Simulation summary

Calculations on Pb2MnTeO6 in R3, rhombohedral with r2SCAN+U yield a formation energy per atom of -1.5 eV atom⁻¹.

Calculations on DyInS3 in R32, rhombohedral with r2SCAN+rVV10 yield a formation energy per atom of -1.5 eV atom⁻¹.

Calculations on CaCo2Ga3 in Cmcm, orthorhombic with r2SCAN meta-GGA yield a formation energy per atom of -0.3 eV atom⁻¹.

With r2SCAN+D4, we obtain for As2Te9Cl4 in C2, monoclinic a formation energy per atom of -0.3 eV atom⁻¹.

Calculations on Hf2TaB6 in P6/mmm, hexagonal with GGA-PBE yield a formation energy per atom of -0.9 eV atom⁻¹.

Calculations on BiHfTaO6 in Pna21, orthorhombic with GGA-PBEsol yield a formation energy per atom of -2.7 eV atom⁻¹.

Calculations on Pt3Ga3Sn4 in Im-3m, cubic with r2SCAN meta-GGA yield a formation energy per atom of -0.3 eV atom⁻¹.

Calculations on Sc3Ni3AlSi2 in P-62m, hexagonal with r2SCAN meta-GGA yield a formation energy per atom of -0.8 eV atom⁻¹.

With r2SCAN meta-GGA, we obtain for Li2Mn2O3 in I-4m2, tetragonal a formation energy per atom of -1.9 eV atom⁻¹.

With GGA-PBE, we obtain for MnSb2 in I4/mcm a formation energy per atom of 0.1 eV atom⁻¹.

Calculations on Ba4Zr4Te3Se9 in Pm, monoclinic with r2SCAN+D3 yield a formation energy per atom of -1.8 eV atom⁻¹.

Calculations on cubic NH3 with r2SCAN meta-GGA yield a formation energy per atom of -0.3 eV atom⁻¹.